Computed values

Task: estimate the r²SCAN with semicore states result for an O atom (bonded to 2 Ga at 1.80 to 1.81 Å) in amorphous Ga-Zn-O with Ga:Zn = 2:1 (quenched structure 3, no defects) (remark: such values missed their lab check; a learned potential made the glass).
Answer: ¹⁷O quadrupolar coupling constant C_Q -6.54 MHz

Task: estimate the LAK on r²SCAN geometries result for an O atom (bonded to 4 In; 3.37 Å from the defect) at an O vacancy (charge +2; the missing O was bonded to 2 In and 1 Ga; nearest metals Ga at 2.0 Å, In at 2.3 Å, In at 2.6 Å, Ga at 2.9 Å and Ga at 3.7 Å) in amorphous In-Ga oxide (In:Ga = 2:1) (remark: such values missed their lab check; a learned potential made the glass).
Answer: ¹⁷O quadrupolar coupling constant C_Q -2.43 MHz

Q: What does LAK on r²SCAN geometries give for an O atom (bonded to 3 In and 1 Ga; 2.86 Å from the defect) at an O vacancy holding two H (charge 0; as two H on metals; the missing O was bonded to 2 In and 1 Ga; nearest metals Ga at 1.7 Å, In at 2.2 Å, In at 2.2 Å, In at 3.6 Å and Ga at 3.7 Å) in amorphous In-Ga oxide (In:Ga = 1:1) (remark: such values missed their lab check; a learned potential made the glass)?
A: The ¹⁷O quadrupolar coupling constant C_Q is 1.40 MHz.

Task: estimate the r2SCAN meta-GGA result for an O atom (bonded to 2 Ga and 1 Zn; 3.28 Å from the defect) at an O vacancy (charge 0; the missing O was bonded to 3 Ga; nearest metals Ga at 1.4 Å, Ga at 1.6 Å, Ga at 2.6 Å, Ga at 3.3 Å and Ga at 3.3 Å) in amorphous Ga-Zn-O with Ga:Zn = 5:1 (remark: such values missed their lab check; a learned potential made the glass; includes a lasting rearrangement of the glass).
Answer: ¹⁷O quadrupolar coupling constant C_Q 5.30 MHz and electric field gradient asymmetry parameter 0.70

Task: estimate the LAK on r²SCAN geometries result for an O atom (bonded to 4 Ga at 1.84 to 2.21 Å) in amorphous In-Ga-O with In:Ga = 1:5 (quenched structure 8, no defects) (remark: such values missed their lab check; a learned potential made the glass).
Answer: ¹⁷O quadrupolar coupling constant C_Q -2.01 MHz

Q: What does r2SCAN meta-GGA give for an O atom (bonded to 4 In; 3.64 Å from the defect) at an O vacancy (charge 0; the missing O was bonded to 2 In, 1 Ga and 1 Zn; nearest metals Zn at 1.6 Å, Ga at 1.7 Å, In at 2.4 Å, In at 2.6 Å and In at 3.5 Å) in amorphous indium gallium zinc oxide with an atomic ratio of In:Ga:Zn = 2:3:1 (remark: such values missed their lab check; a learned potential made the glass; the sign means little, as η is near 1)?
A: The ¹⁷O quadrupolar coupling constant C_Q is 1.62 MHz and the electric field gradient asymmetry parameter is 0.94.

Task: estimate the r2SCAN meta-GGA result for an O atom (bonded to 1 Ga and 2 Zn; 2.79 Å from the defect) at an O vacancy (charge 0; the missing O was bonded to 4 Zn; nearest metals Zn at 1.5 Å, Zn at 1.8 Å, Zn at 1.9 Å, Zn at 2.5 Å and Zn at 3.3 Å) in amorphous Ga-Zn-O with Ga:Zn = 1:5 (remark: such values missed their lab check; a learned potential made the glass).
Answer: ¹⁷O quadrupolar coupling constant C_Q 5.63 MHz and electric field gradient asymmetry parameter 0.27

Q: What does LAK on r²SCAN geometries give for an O atom (bonded to 1 In and 2 Ga; 3.74 Å from the defect) at interstitial H (charge -1; as H on metal; nearest metals Ga at 1.7 Å, In at 1.9 Å, In at 2.4 Å, Ga at 2.9 Å and Ga at 3.4 Å) in amorphous In-Ga-O with In:Ga = 1:2 (remark: such values missed their lab check; a learned potential made the glass; usually not the lowest form at this charge)?
A: The ¹⁷O quadrupolar coupling constant C_Q is -4.55 MHz.

Q: What does r²SCAN with semicore states give for an O atom (bonded to 2 In, 1 Ga and 1 Zn at 1.89 to 2.28 Å) in amorphous indium gallium zinc oxide with an atomic ratio of In:Ga:Zn = 3:2:1 (quenched structure 5, no defects) (remark: such values missed their lab check; a learned potential made the glass)?
A: The ¹⁷O quadrupolar coupling constant C_Q is -2.56 MHz.

Q: What does LAK on r²SCAN geometries give for an O atom (bonded to 3 In and 1 Zn; 3.85 Å from the defect) at interstitial H (charge -1; as a hydroxyl; nearest metals In at 2.6 Å, In at 2.7 Å, In at 2.7 Å, In at 3.0 Å and In at 3.1 Å) in amorphous In-Zn oxide (In:Zn = 5:1) (remark: such values missed their lab check; a learned potential made the glass; it may ionize in a larger cell; metals trap two of the electrons, and in HSE06 such forms are almost never as stable as charge +1; includes a lasting rearrangement of the glass)?
A: The ¹⁷O quadrupolar coupling constant C_Q is -2.93 MHz.

Task: estimate the LAK on r²SCAN geometries result for an O atom (bonded to 3 Ga and 1 Zn at 1.85 to 2.24 Å) in amorphous indium gallium zinc oxide with an atomic ratio of In:Ga:Zn = 1:4:1 (quenched structure 6, no defects) (remark: such values missed their lab check; a learned potential made the glass).
Answer: ¹⁷O quadrupolar coupling constant C_Q -4.22 MHz